First-principles data

bromellite (beryllia), Li-H pair (Li_Be–Hᵢ), most favourable atomic arrangement for each defect charge by DFT-HSE06 (remark: not checked against measurements) => (0/+1) level relative to the valence band maximum 0.14 eV, pressure coefficient of ε(+1/0) − EV -1 meV/GPa, pressure coefficient of the (+1/0) transition level relative to the conduction band, as depth below the CBM 51 meV/GPa
interstitial Y in a-Si:H with 10 at.% H, ground-state site in each structural model, averaged over models by HSE06 on r2SCAN geometries (remark: not checked against measurements; a learned potential made the glass; charge or spin leaves the guest in some cells) => (+2/+3) level relative to the valence band maximum 0.12 eV, (+1/+2) level relative to the valence band maximum 0.48 eV
ordered Ga₀.₁₂₅Al₀.₈₇₅N (space group Cm), Mn atom occupying a Ga lattice site (MnGa), ordered alloy by DD-RSH-CAM (remark: less sure for a partly filled d or f shell; this method missed its lab check) => (+1/+2) level relative to the valence band maximum 0.56 eV, (+1/+2) level's depth below the conduction band minimum 5.42 eV, (0/+1) level relative to the valence band maximum 1.22 eV, (0/+1) level's depth below the conduction band minimum 4.77 eV, (-1/0) level relative to the valence band maximum 2.32 eV, (-1/0) level's depth below the conduction band minimum 3.67 eV
galena (lead(II) sulfide) (space group Fm-3m), interstitial W atom (Wᵢ) by DFT-HSE06 (remark: a lower state may be missing; spin-orbit coupling matters here, and is left out; less sure for a partly filled d or f shell; this method missed its lab check) => (+3/+4) level relative to the valence band maximum 0.72 eV, (+3/+4) level's depth below the conduction band minimum 0.08 eV
beta-silicon nitride, Ge-H pair (Ge_Si–Hᵢ), overall spin moment 1 μB when the defect charge is -2, 0 μB when it is -3, metastable arrangement when it is -3 by DD-r2SCAN (remark: it has rearranged away from the named sites; one charge is never the lowest (negative U); the pair isn't bound at some charges) => (-3/-2) level relative to the valence band maximum 6.45 eV, (-3/-2) level's depth below the conduction band minimum 0.50 eV
monoclinic zirconium dioxide, Cl-Ta pair (ClO–TaZr), most favourable atomic arrangement for each defect charge by DFT-r2SCAN (remark: not checked against measurements) => (0/+1) level relative to the valence band maximum 3.76 eV, pressure coefficient of ε(+1/0) − EV 15 meV/GPa, pressure coefficient of the (+1/0) transition level relative to the conduction band, as depth below the CBM -14 meV/GPa
ordered GeSe₀.₂₅S₀.₇₅ (space group P-1), Y atom occupying a Ge lattice site (YGe), alloy with ordered site occupancy, 2i crystallographic site with 3 adjacent sulfur atoms, 2.44 Å away on average by HSE06 + a hydrogenic model with r2SCAN's band mass (remark: this method missed its lab check) => (0/+1) level relative to the valence band maximum 1.61 eV, (0/+1) level's depth below the conduction band minimum 0.03 eV
an extra Ir atom in amorphous AlN, mean over cells' lowest sites by PBEsol on r2SCAN geometries (remark: not checked against measurements; a learned potential made the glass; charge or spin leaves the guest in some cells) => (+1/+2) level relative to the valence band maximum 0.01 eV
antimonselite (antimony triselenide), Cu atom occupying a Sb lattice site (CuSb), substitutional on Wyckoff letter c (multiplicity 4), selenium coordination number 5, mean neighbour distance 2.84 Å by r2SCAN+rVV10 with HSE06 band edges (remark: a charge may not be stable; less sure for a partly filled d or f shell; a lower state may be missing; this method missed its lab check) => (-4/-2) level relative to the valence band maximum 1.32 eV, (-4/-2) level's depth below the conduction band minimum 0.09 eV
HfZrO4 (space group Pc), Au on Hf's site, net spin 0 μB at charge +1 and 1 μB at charge 0 by DFT-HSE06 => (0/+1) level relative to the valence band maximum 1.34 eV, (0/+1) level's depth below the conduction band minimum 4.28 eV
zinc-blende AlAs (space group F-43m), Si on Al's site next to Te on As's site, in its lowest form at each charge by DD-r2SCAN (remark: the pair may not be bound; not checked against measurements) => (0/+2) level relative to the valence band maximum 1.41 eV, pressure coefficient of ε(+2/0) − EV -1 meV/GPa, pressure coefficient of the (+2/0) transition level relative to the conduction band, as depth below the CBM -17 meV/GPa
C (space group Fd-3m), Se on C's site, net spin 1 μB at charge +1 and 0 μB at charge 0 by DFT-r2SCAN (remark: this method missed its lab check) => (0/+1) level relative to the valence band maximum 3.27 eV, (0/+1) level's depth below the conduction band minimum 1.09 eV
alpha-quartz silicon dioxide (space group P3₂21), Ga-Cu pair (Ga_Si–Cuᵢ), most favourable atomic arrangement for each defect charge by DFT-HSE06 (remark: not checked against measurements) => (0/+1) level relative to the valence band maximum 2.74 eV, pressure coefficient of ε(+1/0) − EV 49 meV/GPa, pressure coefficient of the (+1/0) transition level relative to the conduction band, as depth below the CBM 56 meV/GPa
4H-silicon carbide, Sc-C pair (Sc_Si–Cᵢ), at a cubic (k) Si lattice site, total spin moment 0 μB in the -1 charge state and 1 μB in the -2 charge state by DFT-HSE06 => (-2/-1) level relative to the valence band maximum 2.74 eV, (-2/-1) level's depth below the conduction band minimum 0.40 eV
gallium(III) nitride, Cd-vacancy pair (CdGa–VGa), total magnetic moment 1 μB for q = +1 and 0 μB for q = 0 by HISS (remark: the same atoms are lower as another defect; this method missed its lab check) => (0/+1) level relative to the valence band maximum 1.51 eV, (0/+1) level's depth below the conduction band minimum 2.55 eV
ordered In₀.₅Al₀.₅P (space group P-4m2), Mn atom occupying an In lattice site (MnIn) by DD-RSH-CAM (remark: less sure for a partly filled d or f shell; this method missed its lab check) => (-1/0) level relative to the valence band maximum 0.42 eV, (-1/0) level's depth below the conduction band minimum 1.96 eV
ordered Ga₀.₂₅Al₀.₇₅P (space group P-43m), interstitial K atom (Kᵢ), ordered alloy by HSE06 + a hydrogenic model with r2SCAN's band mass (remark: a lower state may be missing; this method missed its lab check) => (0/+1) level relative to the valence band maximum 2.16 eV, (0/+1) level's depth below the conduction band minimum 0.15 eV
aluminum nitride, Li atom occupying an Al lattice site (LiAl) by DFT-HSE06 (remark: a charge may not be stable; the host's gap may be too narrow) => (+1/+4) level relative to the valence band maximum 0.18 eV, (+1/+4) level's depth below the conduction band minimum 5.42 eV
extra Y atom in organosilicate glass (SiCOH) with one methyl group to each Si, ground-state site in each structural model, averaged over models by r2SCAN+rVV10 on r2SCAN geometries (remark: not checked against measurements; the glass is a bond-switching model) => (+1/+2) level relative to the valence band maximum 1.08 eV, (0/+1) level relative to the valence band maximum 4.60 eV
ordered Mg₀.₂₅Zn₀.₇₅Se (space group P-43m), Co atom occupying a Zn lattice site (CoZn), ordered alloy by r2SCAN with HSE06 band edges (remark: not converged with the cell's size; less sure for a partly filled d or f shell; a charge may not be stable; the host's gap may be too narrow; this method missed its lab check) => (0/+1) level relative to the valence band maximum 0.06 eV, (0/+1) level's depth below the conduction band minimum 2.58 eV
BiSbTe3 (space group P2/m), Zn on Bi's site, an ordered alloy by HSE06 + a hydrogenic model with r2SCAN's band mass (remark: an unsure finite-size correction; spin-orbit coupling matters here, and is left out; this method missed its lab check) => (-1/0) level relative to the valence band maximum 0.00 eV, (-1/0) level's depth below the conduction band minimum 0.63 eV
monoclinic hafnia, Ca-vacancy pair (CaHf–VO), most favourable atomic arrangement for each defect charge by DFT-HSE06 (remark: its two charges lie on unlike sites or axes; not checked against measurements) => (-2/-1) level relative to the valence band maximum 4.94 eV, pressure coefficient of ε(-1/-2) − EV 4 meV/GPa, pressure coefficient of the (-1/-2) transition level relative to the conduction band, as depth below the CBM -4 meV/GPa
Al₇BN₈ (space group Cm), interstitial Si atom (Siᵢ), ordered alloy by r2SCAN with HSE06 band edges (remark: a lower state may be missing; the guest may have taken a host atom's site; an unsure finite-size correction; the host's gap may be too narrow) => (+2/+4) level relative to the valence band maximum 2.08 eV, (+2/+4) level's depth below the conduction band minimum 3.00 eV
arsenic selenide (space group C2/m), Pd atom occupying an As lattice site (PdAs), Wyckoff letter i, multiplicity 4, bonded to 3 Se, mean bond length 2.47 Å by r2SCAN+rVV10 with HSE06 band edges (remark: a charge may not be stable; less sure for a partly filled d or f shell; may be too deep; this method missed its lab check) => (-1/+1) level relative to the valence band maximum 0.39 eV, (-1/+1) level's depth below the conduction band minimum 0.67 eV
rutile germania, Al-Ga pair (AlGe–GaGe), most favourable atomic arrangement for each defect charge by DFT-HSE06 (remark: not checked against measurements) => (-1/0) level relative to the valence band maximum 0.24 eV, pressure coefficient of ε(0/-1) − EV -6 meV/GPa, pressure coefficient of the (0/-1) transition level relative to the conduction band, as depth below the CBM 58 meV/GPa
alpha-aluminum oxide (space group R-3c), C-Y pair (CAl–YAl), most favourable atomic arrangement for each defect charge by DFT-r2SCAN (remark: not checked against measurements) => (0/+1) level relative to the valence band maximum 3.78 eV, pressure coefficient of ε(+1/0) − EV -11 meV/GPa, pressure coefficient of the (+1/0) transition level relative to the conduction band, as depth below the CBM 60 meV/GPa
rhombohedral bismuth(III) selenide, C atom occupying a Se lattice site (CSe), substitutional on Wyckoff letter c (multiplicity 6), bismuth coordination number 3, mean neighbour distance 2.85 Å by DD-RSH-CAM (remark: spin-orbit coupling matters here, and is left out; may be too deep; a charge may not be stable; this method missed its lab check) => (-2/-1) level relative to the valence band maximum 0.57 eV, (-2/-1) level's depth below the conduction band minimum 0.18 eV
zinc-blende CdTe (space group F-43m), C on Cd's site by r2SCAN+rVV10 with HSE06 band edges (remark: spin-orbit coupling matters here, and is left out) => (0/+1) level relative to the valence band maximum 0.56 eV, (0/+1) level's depth below the conduction band minimum 1.01 eV
cuprite (copper(I) oxide), Cl-Cl pair (ClO–ClO), most favourable atomic arrangement for each defect charge by DFT-r2SCAN (remark: one charge would lose its carrier to a band; not checked against measurements) => (0/+1) level relative to the valence band maximum -0.42 eV, pressure coefficient of ε(+1/0) − EV -107 meV/GPa, pressure coefficient of the (+1/0) transition level relative to the conduction band, as depth below the CBM 125 meV/GPa
zinc interstitial in amorphous Zr₂Al₂O₇, ground-state site in each structural model, averaged over models by DFT-r2SCAN (remark: not checked against measurements; a learned potential made the glass; charge or spin leaves the guest in some cells) => (0/+2) level relative to the valence band maximum 3.22 eV
sinoite (disilicon dinitride oxide), C atom occupying a N lattice site (CN), total magnetic moment 0 μB for q = +1 and 1 μB for q = 0 by DD-r2SCAN => (0/+1) level relative to the valence band maximum 0.70 eV, (0/+1) level's depth below the conduction band minimum 7.34 eV
zinc(II) oxide, C atom occupying an O lattice site (CO), overall spin moment 1 μB when the defect charge is +3, 0 μB when it is +2, metastable arrangement when it is +3 by DD-r2SCAN (remark: one charge is never the lowest (negative U)) => (+2/+3) level relative to the valence band maximum 1.47 eV, (+2/+3) level's depth below the conduction band minimum 1.88 eV